First-principles data

Formula & Symmetry & System & Method & Remark & Result \\
\hline
PdNi4 & I4/m & (110) surface, 4.0 Å film & HSE03 & - & density of states N(E) averaged over approximately E_F ± 0.2 eV 0.298 states/eV per atom; spin polarisation in the vicinity of the Fermi level -11.70 %; highest spin magnetic moment among all atomic sites 1.030 Bohr magnetons \\
fluorite-type yttrium dihydride & - & - & DFT (PBEsol) & - & density of states N(E) averaged over approximately E_F ± 0.4 eV 0.212 states/eV per atom \\
SnPd2Sc2 & P4/mbm & - & LAK & - & density of states N(E) averaged over approximately E_F ± 0.4 eV 0.459 states/eV per atom \\
Au2Pd2Lu & C2/m & - & BEEF-vdW & doubtful: it includes the strain energy of another functional's geometry & LuPd4–LuAu4 mixing energy (I4/m endmembers as reference) -31.37 meV/atom \\
Co2FeB(0 1 0) & Pnma & slab thickness = 16.3 Å & HISS & doubtful: it includes the strain energy of another functional's geometry & surface energy per unit area 2.0 J/m2 \\
La4CaTe5(1 1 0) & I4/mmm & slab thickness = 12.7 Å & DFT (r2SCAN) & - & density of states N(E) averaged over approximately E_F ± 0.2 eV 0.577 states/eV per atom \\
IrSn & P-3m1 & Ge substituting for Ir, 1 in 18 & DFT (PBEsol) & - & density of states N(E) averaged over approximately E_F ± 0.4 eV 0.470 states/eV per atom \\
KBO2 & R-3c & Sn substituting for B, 1 in 12 & DFT (r2SCAN) & - & energy of substitution 5.5 eV \\
PtPd4Bi & C2/m & (100) surface, 9.3 Å film & hybrid DFT (HSE06) & - & work function 4.8 eV \\
Cu4La4S7O & R3m & - & hybrid DFT (HSE06) & - & calculated energy band gap 2.6 eV \\
L12 titanium trialuminide & - & Ta-for-Ti substitution (Ta(Ti)), 1 in every 8 substituted & hybrid DFT (HSE06) & - & density of states N(E) averaged over approximately E_F ± 0.4 eV 0.449 states/eV per atom \\
AlWMo4 & C2/m & - & optB88-vdW & doubtful: it includes the strain energy of another functional's geometry & Mo5Al–W5Al mixing energy (C2/m endmembers as reference) -22.17 meV/atom \\
Zn4CdS2Te3 & Cm & neutral Zn vacancy (V(Zn)) (site 1 of 4), 30-site supercell, all Δμ = 0 relative to the elemental phases & PET-OMAD-S (machine-learned potential) & - & formation energy E_f 2.3 eV \\
Al4TaTi3 & C2/m & Zn-for-Al substitution (Zn(Al)) (site 1 of 2), 1 in every 16 substituted & DFT (PBEsol) & - & energy of substitution 0.4 eV \\
AgAu6 & P4/mmm & Pt-for-Au substitution (Pt(Au)) (12-fold site), 1 in every 24 substituted & DFT (r2SCAN) & - & density of states N(E) averaged over approximately E_F ± 0.4 eV 0.263 states/eV per atom \\
In2Ru & P4/mmm & - & PBEsol+DMFT & - & largest lasting magnetic moment of any d shell in the paramagnetic regime 0.089 Bohr magnetons; max. instantaneous d moment 1.455 Bohr magnetons; quasiparticle mass enhancement 1.137 \\